thermal ALD of CuAl on Al/Cu-terminated η2-CuAl(001) (axes b < c < a) from Cu(hfac)(cod), then AlH(CH3)2 (doses: 10 Pa for 2 s then 100 Pa for 10 s, with 5 s purges, cod: 1,5-cyclooctadiene, hfac: hexafluoroacetylacetonate) was studied in a mean-field microkinetic model on RPBE//rev-vdW-DF2 (worse than guessing on published processes) (remark: this model missed its lab check; the precursor already loosens a ligand as it lands; the model has no sink for the precursor's carbon, so any that stays limits growth; some by-products' volatility is assumed; saturation is unsure, as dense layers rebuild the surface; the cycles deposit an excess of the co-reactant's metal, with solid Al2O3 favoured; the co-reactant alone keeps depositing its own metal; not yet steady), where its net Al gain per ALD cycle at a substrate temperature of 300 °C equals 25000 atoms/nm² and its net Cu gain per ALD cycle at a substrate temperature of 300 °C equals 0.014 atoms/nm².
thermal ALD of ZrAl3 on Al-terminated D023-ZrAl3(110) from Zr(N(CH3)2)4, then Al(CH3CH(CH2)CH3)3 (doses: 10 Pa for 2 s then 100 Pa for 10 s, with 5 s purges) was studied in a mean-field microkinetic model on rev-vdW-DF2 (worse than guessing on published processes) (remark: this model missed its lab check; growth from the precursor alone may be false; the model has no sink for the precursor's carbon, so any that stays limits growth; saturation is unsure, as dense layers rebuild the surface; the cycles deposit an excess of the co-reactant's metal, with solid AlN favoured; the co-reactant alone keeps depositing its own metal), where its net Al gain per ALD cycle at a substrate temperature of 100 °C equals 5.2 atoms/nm² and its net Zr gain per ALD cycle at a substrate temperature of 100 °C equals 0.031 atoms/nm².
Within a mean-field microkinetic model on optB88-vdW//rev-vdW-DF2 (worse than guessing on published processes), thermal ALD of CuAl2 on Al-terminated θ-CuAl2(001) from [Cu(Me-amd)]2, then AlI3, then H2 (doses: 10 Pa for 2 s then 100 Pa for 10 s then 100 Pa for 10 s, with 5 s purges, Me-amd: N,N'-dimethylacetamidinate) (remark: this model missed its lab check; growth from the precursor alone may be false; the precursor already loosens a ligand as it lands; the model has no sink for the precursor's carbon, so any that stays limits growth; saturation is unsure, as dense layers rebuild the surface; no growth of CuAl2; that may be false, as this functional puts deposition too far uphill) is found to have a net Al gain per ALD cycle at a substrate temperature of 400 °C of -0.0097 atoms/nm².
thermal ALD of Al3Ta on Al-terminated Al3Ta(110) from Ta(CH3O)5, then Al(N(CH3)2)3, then H2 (doses: 10 Pa for 2 s then 100 Pa for 10 s then 100 Pa for 10 s, with 5 s purges) was studied in a mean-field microkinetic model on r2SCAN+rVV10//rev-vdW-DF2 (worse than guessing on published processes) (remark: this model missed its lab check; the model has no sink for the precursor's carbon, so any that stays limits growth; saturation is unsure, as dense layers rebuild the surface; no growth of Al3Ta, with solid AlN favoured; that may be false, as this functional puts deposition too far uphill; the co-reactant alone keeps depositing its own metal), where its net Al gain per ALD cycle at a substrate temperature of 300 °C equals -0.055 atoms/nm² and its net Ta gain per ALD cycle at a substrate temperature of 300 °C equals 0.027 atoms/nm².
Within a mean-field microkinetic model on RPBE//rev-vdW-DF2 (worse than guessing on published processes), thermal ALD of RuAl on Al/Ru-terminated RuAl(110) from Ru(C6H6)(chd), then Al(C2H5)3 (doses: 10 Pa for 2 s then 100 Pa for 10 s, with 5 s purges, chd: 1,3-cyclohexadiene) (remark: this model missed its lab check; the model has no sink for the precursor's carbon, so any that stays limits growth; no growth of RuAl; that may be false, as this functional puts deposition too far uphill) is found to have a net Al gain per ALD cycle at a substrate temperature of 100 °C of 0.00 atoms/nm² and a net Ru gain per ALD cycle at a substrate temperature of 100 °C of 0.00 atoms/nm².
Within a mean-field microkinetic model on r2SCAN+rVV10//rev-vdW-DF2 (worse than guessing on published processes), thermal ALD of IrAl on Al/Ir-terminated IrAl(110) from IrCl(CO)3, then Al(CH3)3 (doses: 10 Pa for 2 s then 100 Pa for 10 s, with 5 s purges) (remark: this model missed its lab check; growth from the precursor alone may be false; the model has no sink for the precursor's carbon, so any that stays limits growth; saturation is unsure, as dense layers rebuild the surface; self-limited growth, with solid C favoured; not yet steady) is found to have a net Al gain per ALD cycle at a substrate temperature of 200 °C of 0.15 atoms/nm² and a net Ir gain per ALD cycle at a substrate temperature of 200 °C of 0.15 atoms/nm².
thermal ALD of Ni₂Al₃ on Al-terminated Ni₂Al₃(101̄1) using NiCl₂ followed by Al(N(CH₃)₂)3 and then H₂ (doses: 10 Pa for 2 s then 100 Pa for 10 s then 100 Pa for 10 s, with 5 s purges) was studied in a mean-field microkinetic model on RPBE//rev-vdW-DF2 (worse than guessing on published processes) (remark: this model missed its lab check; growth may be false or begin too cold, as the functionals may put it too far downhill; growth from the precursor alone may be false; self-limited growth, with solid C favoured; the amount may depend on the film's assumed reach), where its net Al gain per ALD cycle at a substrate temperature of 400 °C equals 24 atoms/nm² and its net Ni gain per ALD cycle at a substrate temperature of 400 °C equals 16 atoms/nm².